Computed values

crystal	system	theory	Bader charge of the reacting Li atom at the transition state [e]	Bader charge of the reacting F atom at the transition state [e]	Bader charge of the reacting Al atom at the transition state [e]	Bader charge of the reacting C atom at the transition state [e]
LiF (100) surface	ligand transfer F* + AlCl(CH3)2 → CH3* + AlFCl(CH3), which hands CH3 to a top Li atom (originally bonded to 5 F), 1.18 nm^2 surface supercell	r²SCAN+rVV10	0.91	-0.95	2.49	-0.61